{"formula": "CdSnP2 (100) [I-42d]/MgGeAs2 (001) [I-42d] interface, coincidence cell 3", "xc": "HSE06 hybrid DFT", "remark": "not checked against measurements", "VBO (CdSnP2 relative to MgGeAs2) [eV]": -0.14}
{"formula": "F-43m InAs(100) on I-42d ZnSnSb2(100), fit 3", "xc": "r²SCAN+rVV10 with HSE06 band edges", "remark": "not checked against measurements", "VBO (InAs relative to ZnSnSb2) [eV]": -0.55, "CBO (InAs relative to ZnSnSb2) [eV]": -0.63}
{"formula": "Fm-3m BaTe(100) on R-3c LaAlO3(01-12)", "xc": "r²SCAN+rVV10 with HSE06 band edges", "VBO (BaTe relative to LaAlO3) [eV]": 1.93, "CBO (BaTe relative to LaAlO3) [eV]": -1.31}
{"formula": "AlP (110) [F-43m]/IrSb3 (110) [Im-3] interface", "xc": "r²SCAN+rVV10 with HSE06 band edges", "VBO (AlP relative to IrSb3) [eV]": -1.33, "CBO (AlP relative to IrSb3) [eV]": 0.24}
{"formula": "I-42d ZnSnAs2(100) on I-42d CdSnAs2(100), fit 2", "xc": "r²SCAN+rVV10 with dielectric-dependent hybrid r²SCAN band edges", "remark": "not checked against measurements", "VBO (ZnSnAs2 relative to CdSnAs2) [eV]": 0.04}
{"formula": "P63mc BeO(11-20) on I23 Bi12GeO20(100)", "xc": "r²SCAN+rVV10 with HSE06 band edges", "VBO (BeO relative to Bi12GeO20) [eV]": -1.06, "CBO (BeO relative to Bi12GeO20) [eV]": 5.32}
{"formula": "Ge4As2Te7 (0001) [R-3m]/Pd3P2S8 (0001) [P-3m1] interface", "xc": "r²SCAN+rVV10 with HSE06 band edges", "VBO (Ge4As2Te7 relative to Pd3P2S8) [eV]": 1.98, "CBO (Ge4As2Te7 relative to Pd3P2S8) [eV]": -0.42}
{"formula": "Bi2Te2Se (0001) [R-3m]/CuSbS2 (100) [Pnma] interface", "xc": "r²SCAN+rVV10 with HSE06 band edges", "remark": "this method missed its lab check", "VBO (Bi2Te2Se relative to CuSbS2) [eV]": -0.29, "CBO (Bi2Te2Se relative to CuSbS2) [eV]": -1.64}
{"formula": "Bi2Te3 (0001) [R-3m]/Na2Se (111) [Fm-3m] interface", "xc": "r²SCAN+rVV10 with HSE06 band edges", "VBO (Bi2Te3 relative to Na2Se) [eV]": -0.17, "CBO (Bi2Te3 relative to Na2Se) [eV]": -3.03}
{"formula": "C2/m BiSe2(100) on P4/nmm BaZrN2(001)", "xc": "r²SCAN+rVV10 with HSE06 band edges", "VBO (BiSe2 relative to BaZrN2) [eV]": -0.24, "CBO (BiSe2 relative to BaZrN2) [eV]": -1.52}
{"formula": "BaTiO3 (100) [P4mm]/SrTiO3 (100) [Pm-3m] interface", "xc": "r²SCAN+rVV10 with HSE06 band edges", "VBO (BaTiO3 relative to SrTiO3) [eV]": 0.12, "CBO (BaTiO3 relative to SrTiO3) [eV]": 0.07, "experimental value": "the interface of SrTiO3 with BaTiO3: valence band offset 0 eV (in size)"}
{"formula": "Amm2 BaTiO3(100) on C2/m BiSe2(100)", "xc": "r²SCAN+rVV10 with HSE06 band edges", "VBO (BaTiO3 relative to BiSe2) [eV]": -2.60, "CBO (BaTiO3 relative to BiSe2) [eV]": 0.21}
{"formula": "CuCl (100) [F-43m]/ZnGeP2 (100) [I-42d] interface, coincidence cell 2", "xc": "r²SCAN+rVV10", "remark": "this method missed its lab check", "VBO (CuCl relative to ZnGeP2) [eV]": 0.41, "CBO (CuCl relative to ZnGeP2) [eV]": -0.09}
{"formula": "GeO2 (10-11) [P3_121]/C (110) [Fd-3m] interface", "xc": "r²SCAN+rVV10 with HSE06 band edges", "remark": "this method missed its lab check", "VBO (GeO2 relative to C) [eV]": -2.54, "CBO (GeO2 relative to C) [eV]": -2.41}
{"formula": "K2Se3 (110) [Cmc2_1]/Bi2Te3 (0001) [R-3m] interface", "xc": "r²SCAN+rVV10 with HSE06 band edges", "VBO (K2Se3 relative to Bi2Te3) [eV]": 0.14, "CBO (K2Se3 relative to Bi2Te3) [eV]": 1.54}
{"formula": "ZnSnP2 (100) [I-42d]/MgSiAs2 (001) [I-42d] interface, coincidence cell 3", "xc": "r²SCAN+rVV10", "remark": "not checked against measurements", "VBO (ZnSnP2 relative to MgSiAs2) [eV]": 0.14}
{"formula": "Fd-3m C(111) on Fd-3m Si(111)", "xc": "r²SCAN+rVV10 with HSE06 band edges", "remark": "this method missed its lab check", "VBO (C relative to Si) [eV]": -1.05, "experimental value": "C on Si: Schottky barrier for holes 0.45 eV (298 K, mechanically exfoliated graphene contact, p-type Si, approximate)"}
{"formula": "MoTe2 (0001) [P6_3/mmc]/AlN (0001)A [P6_3mc] interface", "xc": "r²SCAN+rVV10 with HSE06 band edges", "VBO (MoTe2 relative to AlN) [eV]": 2.87, "CBO (MoTe2 relative to AlN) [eV]": -1.59}
{"formula": "CuBr (110) [F-43m]/CuInS2 (110) [I-42d] interface", "xc": "r²SCAN+rVV10", "remark": "this method missed its lab check", "VBO (CuBr relative to CuInS2) [eV]": -0.22, "CBO (CuBr relative to CuInS2) [eV]": 0.30}
{"formula": "PbTiO3 (100) [P4mm]/BiSe2 (100) [C2/m] interface", "xc": "r²SCAN+rVV10 with HSE06 band edges", "VBO (PbTiO3 relative to BiSe2) [eV]": -1.30, "CBO (PbTiO3 relative to BiSe2) [eV]": 0.84}
{"formula": "Cu2CdGeTe4 (110) [I-42m]/Cu2O (110) [Pn-3m] interface", "xc": "r²SCAN+rVV10 with HSE06 band edges", "remark": "this method missed its lab check", "VBO (Cu2CdGeTe4 relative to Cu2O) [eV]": 0.59}
{"formula": "Bi2GeTe4 (0001) [R-3m]/BaS (100) [Fm-3m] interface", "xc": "r²SCAN+rVV10 with HSE06 band edges", "remark": "this method missed its lab check", "VBO (Bi2GeTe4 relative to BaS) [eV]": 0.27, "CBO (Bi2GeTe4 relative to BaS) [eV]": -2.68}
{"formula": "InP (100) [F-43m]/ZnSnAs2 (100) [I-42d] interface, coincidence cell 2", "xc": "HSE06 hybrid DFT", "remark": "not checked against measurements", "VBO (InP relative to ZnSnAs2) [eV]": -0.48, "CBO (InP relative to ZnSnAs2) [eV]": 0.24}
{"formula": "InSb (100) [F-43m]/ZnSnSb2 (100) [I-42d] interface, coincidence cell 3", "xc": "r²SCAN+rVV10 with HSE06 band edges", "remark": "not checked against measurements", "VBO (InSb relative to ZnSnSb2) [eV]": -0.09, "CBO (InSb relative to ZnSnSb2) [eV]": -0.36}
{"formula": "PbS (110) [Fm-3m]/Th2N2Te (103) [I4/mmm] interface", "xc": "r²SCAN+rVV10 with HSE06 band edges", "remark": "this method missed its lab check", "VBO (PbS relative to Th2N2Te) [eV]": -0.08, "CBO (PbS relative to Th2N2Te) [eV]": -1.83}
{"formula": "As2Te3 (001) [C2/m]/GeSb2Te4 (0001) [R-3m] interface", "xc": "r²SCAN+rVV10 with HSE06 band edges", "remark": "this method missed its lab check", "VBO (As2Te3 relative to GeSb2Te4) [eV]": -0.05, "CBO (As2Te3 relative to GeSb2Te4) [eV]": 0.40}
{"formula": "LaSeF (10-10) [P6_3/mmc]/ZnAl2O4 (100) [Fd-3m] interface", "xc": "r²SCAN+rVV10 with HSE06 band edges", "remark": "this method missed its lab check", "VBO (LaSeF relative to ZnAl2O4) [eV]": 1.25, "CBO (LaSeF relative to ZnAl2O4) [eV]": -2.34}
{"formula": "P43212 Cu2S(102) on R3m Sb2TeSe2(0001)", "xc": "r²SCAN+rVV10 with HSE06 band edges", "remark": "this method missed its lab check", "VBO (Cu2S relative to Sb2TeSe2) [eV]": 0.11, "CBO (Cu2S relative to Sb2TeSe2) [eV]": 1.10}
{"formula": "BAsO4 (100) [I-4]/BeO (10-10) [P6_3mc] interface", "xc": "r²SCAN+rVV10 with HSE06 band edges", "VBO (BAsO4 relative to BeO) [eV]": -3.75, "CBO (BAsO4 relative to BeO) [eV]": -6.60}
{"formula": "CuBr (100) [F-43m]/GaAs (100) [F-43m] interface, coincidence cell 2", "xc": "r²SCAN+rVV10 with HSE06 band edges", "remark": "not checked against measurements", "VBO (CuBr relative to GaAs) [eV]": -0.06, "experimental value": "the interface of GaAs with CuBr: valence band offset 0.85 eV (in size, photoemission)"}
{"formula": "Sr3GaN3 (0001) [P6_3/m]/ZnS (0001)A [P6_3mc] [4H polytype] interface", "xc": "r²SCAN+rVV10 with HSE06 band edges", "VBO (Sr3GaN3 relative to ZnS) [eV]": -0.30, "CBO (Sr3GaN3 relative to ZnS) [eV]": -2.33}
{"formula": "Bi2Te3 (0001) [R-3m]/GaN (110) [F-43m] interface", "xc": "r²SCAN+rVV10 with HSE06 band edges", "VBO (Bi2Te3 relative to GaN) [eV]": 0.86, "CBO (Bi2Te3 relative to GaN) [eV]": -2.06}